First-principles data

r²SCAN predicts that an orthorhombic Fe₂CoPtB₂(110) slab in Fmm2, #42 (3.7 Å film) has a density of electronic states g(E) within roughly 0.2 eV on either side of the Fermi level of 0.537 states/eV per atom, a spin polarisation in the vicinity of the Fermi level of -40.42 % and a largest local magnetic moment (spin contribution) of 3.074 Bohr magnetons.
mTASK predicts that a trigonal RhPt₂Ga₂(112̄0) slab in P3̄m1, #164 (8.2 Å film) has a density of electronic states g(E) within roughly 0.2 eV on either side of the Fermi level of 0.420 states/eV per atom.
PBEsol gives a (100) film of Y5P4S (about 9 Å thick ({310} on the underlying cubic axes), with Sc for the outermost Y) a density of electronic states g(E) within roughly 0.2 eV on either side of the Fermi level of 0.266 states/eV per atom.
PBEsol gives tetragonal BaPtIn₃ in P4/nmm, #129 (remark: doubtful) a density of electronic states g(E) within roughly 0.2 eV on either side of the Fermi level of 0.592 states/eV per atom.
LDA gives a hexagonal Y₂Ni₃Cu(101̄0) slab in P6₃/mmc, #194 (13.2 Å film) a density of electronic states g(E) within roughly 0.2 eV on either side of the Fermi level of 0.676 states/eV per atom.
optB88-vdW predicts that a tetragonal CaPdAuAg(100) slab in I4̄m2, #119 (6.3 Å film) (remark: doubtful) has a density of electronic states g(E) within roughly 0.2 eV on either side of the Fermi level of 0.387 states/eV per atom.
r²SCAN gives a tetragonal UAsS(100) slab in P4/nmm, #129 (5.7 Å film) a density of electronic states g(E) within roughly 0.2 eV on either side of the Fermi level of 0.531 states/eV per atom, a spin polarisation in the vicinity of the Fermi level of 99.16 % and a largest local magnetic moment (spin contribution) of 2.419 Bohr magnetons.
PBEsol predicts that an orthorhombic ScTiGe₄(010) slab in Amm2, #38 (5.6 Å film) has a density of electronic states g(E) within roughly 0.2 eV on either side of the Fermi level of 0.792 states/eV per atom.
PBEsol predicts that cubic Ba₂YMoO₆ in Fm3̄m, #225 has a density of electronic states g(E) within roughly 0.2 eV on either side of the Fermi level of 0.334 states/eV per atom.
BEEF-vdW predicts that PdIrTe3 in Cmc21 has a density of electronic states g(E) within roughly 0.2 eV on either side of the Fermi level of 0.596 states/eV per atom.
LDA predicts that a (311)-oriented slab of nickel disilicide (NiSi₂) (about 15 Å thick, with Al for the outermost Si) has a density of electronic states g(E) within roughly 0.2 eV on either side of the Fermi level of 0.330 states/eV per atom.
mBEEF predicts that a tetragonal CoNi₂Al₂(001) slab in I4/mmm, #139 (21.5 Å film) has a density of electronic states g(E) within roughly 0.2 eV on either side of the Fermi level of 0.550 states/eV per atom.
HSE06 gives a cubic Mg₆Ga₂N(111) slab in Fm3̄m, #225 (19.8 Å film) a density of electronic states g(E) within roughly 0.2 eV on either side of the Fermi level of 0.332 states/eV per atom.
vdW-DF-C09 gives a (100)-oriented slab of NiAu₂In (about 8 Å thick ({110} on the underlying tetragonal axes), with Al for the outermost In) (remark: doubtful) a density of electronic states g(E) within roughly 0.2 eV on either side of the Fermi level of 0.472 states/eV per atom.
HSE06 gives a tetragonal V₆Ga₂C(101) slab in I4/mmm, #139 (4.4 Å film) a density of electronic states g(E) within roughly 0.2 eV on either side of the Fermi level of 0.867 states/eV per atom.
r2SCAN+SOC gives a hexagonal RhAl₆Ge₂(101̄0) slab in P6̄2m, #189 (17.5 Å film) a density of electronic states g(E) within roughly 0.2 eV on either side of the Fermi level of 0.221 states/eV per atom.
r2SCAN+SOC predicts that a tetragonal SrMgZnGe₂(100) slab in I4̄m2, #119 (4.4 Å film) has a density of electronic states g(E) within roughly 0.2 eV on either side of the Fermi level of 0.335 states/eV per atom.
v2-sregTM predicts that tetragonal ZrCd in P4/nmm, #129 has a density of electronic states g(E) within roughly 0.2 eV on either side of the Fermi level of 0.726 states/eV per atom and a mean carrier speed at the Fermi energy of 3.862 10⁵ m/s.
r2SCAN+D3(BJ)-ATM+SOC predicts that hexagonal La₆GaSb₂ in P6̄2m, #189 has a density of electronic states g(E) within roughly 0.2 eV on either side of the Fermi level of 1.172 states/eV per atom.
r²SCAN predicts that hexagonal Ti₂Al in P6̄2m, #189 has a density of electronic states g(E) within roughly 0.2 eV on either side of the Fermi level of 0.590 states/eV per atom.
HSE06 predicts that a tetragonal Sc₂ZnAl₂(100) slab in P4/mbm, #127 (9.8 Å film) has a density of electronic states g(E) within roughly 0.2 eV on either side of the Fermi level of 0.637 states/eV per atom.
r²SCAN gives the (100) surface of Fe5Co3 in I4/mmm (9.9 Å film) a density of electronic states g(E) within roughly 0.2 eV on either side of the Fermi level of 0.489 states/eV per atom and a largest local magnetic moment (spin contribution) of 3.107 Bohr magnetons.
r²SCAN gives the (110) surface of AuGa in Pnma (4.7 Å film) a density of electronic states g(E) within roughly 0.2 eV on either side of the Fermi level of 0.381 states/eV per atom.
HSE12 gives rhombohedral RbSmSe₂ in R3̄m, #166 a density of electronic states g(E) within roughly 0.2 eV on either side of the Fermi level of 0.536 states/eV per atom, a spin polarisation in the vicinity of the Fermi level of 99.93 % and a largest local magnetic moment (spin contribution) of 5.378 Bohr magnetons.